- F<sub>6</sub>MgNa<sub>2</sub>Zn (space group P2<sub>1</sub>/c, #14): DFT (r2SCAN) average Bader volume of Na 8.1 Å³, average Bader volume of Mg 4.4 Å³, average Bader volume of Zn 8.4 Å³, average Bader volume of F 14.1 Å³
- AsFr<sub>2</sub>LiS<sub>4</sub> (space group Cmc2<sub>1</sub>, #36): r2SCAN+rVV10 average Bader volume of Fr 42.7 Å³, average Bader volume of Li 3.7 Å³, average Bader volume of As 14.4 Å³, average Bader volume of S 35.2 Å³
- KLaMgS<sub>3</sub> (space group Pnma, #62): r2SCAN+rVV10 average Bader volume of K 21.0 Å³, average Bader volume of La 21.3 Å³, average Bader volume of Mg 6.0 Å³, average Bader volume of S 34.0 Å³
- RbGdTeSe (space group R3m): r2SCAN+rVV10 average Bader volume of Rb 29.0 Å³, average Bader volume of Gd 18.5 Å³, average Bader volume of Te 47.8 Å³, average Bader volume of Se 40.5 Å³